Simulation summary

Q: What does DFT (r2SCAN) give for CuZnIn (F4̄3m)?
A: The wavenumber of the lowest-lying optical phonon at the Brillouin zone centre (negative if imaginary) is 128.1 cm⁻¹, the λe-ph is 0.392 and the electron mean free path (EMFP) at room temperature is 16.55 nm.

Q: What does PET-OMAD-S (machine-learned potential) give for SrCd₂Br₅Cl (Cm)?
A: The wavenumber of the lowest-lying optical phonon at the Brillouin zone centre (negative if imaginary) is 25.42 cm⁻¹.

Task: estimate the SevenNet-0 (machine-learned potential) result for TiNiIrSn (I-4m2).
Answer: wavenumber of the lowest-lying optical phonon at the Brillouin zone centre (negative if imaginary) 68.00 cm⁻¹

Task: estimate the DFT (r2SCAN) result for AlMo₅ (Cmmm).
Answer: wavenumber of the lowest-lying optical phonon at the Brillouin zone centre (negative if imaginary) 138.2 cm⁻¹

Task: estimate the DFT-PBEsol result for Cs₃KAu₂AsP (Pm).
Answer: wavenumber of the lowest-lying optical phonon at the Brillouin zone centre (negative if imaginary) 36.48 cm⁻¹

Q: What does DFT-PBEsol give for Ga₃AlN₂As₂ (Cm)?
A: The wavenumber of the lowest-lying optical phonon at the Brillouin zone centre (negative if imaginary) is 52.22 cm⁻¹.

Task: estimate the DFT-PBEsol result for TaNb4 (R-3m) (on the lattice of TaMo4).
Answer: wavenumber of the lowest-lying optical phonon at the Brillouin zone centre (negative if imaginary) 138.8 cm⁻¹

Q: What does DFT (r2SCAN) give for ordered Cd₀.₅Mg₀.₅Te (P4/mmm)?
A: The wavenumber of the lowest-lying optical phonon at the Brillouin zone centre (negative if imaginary) is 36.41 cm⁻¹.

Task: estimate the DFT-PBEsol result for tialite (dialuminium titanium pentaoxide) (uniaxial strain ∥ [001]: +2%).
Answer: wavenumber of the lowest-lying optical phonon at the Brillouin zone centre (negative if imaginary) 146.9 cm⁻¹, one-third of the trace of the high-frequency dielectric tensor 4.163 and directionally averaged long-wavelength refractive index 2.040
Experimentally, unstrained Al2TiO5 (Cmcm) has a refractive index of 2.06 (at 589 nm, greatest principal value).

Q: What does hybrid DFT (HSE06) give for Heusler NbCo2Al (Fm-3m) (+1.6% biaxial strain in the (001) plane, other dimensions held)?
A: The wavenumber of the lowest-lying optical phonon at the Brillouin zone centre (negative if imaginary) is 198.5 cm⁻¹.

Q: What does DFT (r2SCAN) give for AuGeSb (P2₁3)?
A: The wavenumber of the lowest-lying optical phonon at the Brillouin zone centre (negative if imaginary) is 60.32 cm⁻¹.

Q: What does DFT (r2SCAN) give for Ga₄Sn₂TeS (I4̄)?
A: The wavenumber of the lowest-lying optical phonon at the Brillouin zone centre (negative if imaginary) is 55.75 cm⁻¹.